First-principles data

Within harmonic transition-state theory on RPBE//rev-vdW-DF2, cyclo[CH2CH2CH2CH2CH2CH]* + * → cyclo[CH2CH2CH2CH2CHCH]* + H* over Ru(10-11) is found to have a log10 of the forward rate constant in s⁻¹ at 200 °C of 12.1, a log10 of the forward rate constant in s⁻¹ at 300 °C of 12.3, a log10 of the forward rate constant in s⁻¹ at 400 °C of 12.5 and a log₁₀(k_−1/s⁻¹), reverse step, per site with θ = 1 for each reacting adsorbate, T = 300 °C of 5.8. Within harmonic transition-state theory on optB88-vdW//rev-vdW-DF2, cyclo[CH(O)CHCHCHCHCH]* + * → cyclo[CCHCHCH(O)CHCH]* + H* over Mo(110) (remark: the same calculation in rev-vdW-DF2 missed its lab check on barriers) is found to have a log10 of the forward rate constant in s⁻¹ at 200 °C of 3.3, a log10 of the forward rate constant in s⁻¹ at 300 °C of 5.1, a log10 of the forward rate constant in s⁻¹ at 400 °C of 6.3 and a log₁₀(k_−1/s⁻¹), reverse step, per site with θ = 1 for each reacting adsorbate, T = 300 °C of 4.8.